Calculated properties

With B3PW91, we obtain for zinc aluminum telluride (ZnAl2Te4) (I-4, #82) a computed max. energy gap near E_F of 2.886 eV and a computed occupied-unoccupied gap of 2.886 eV.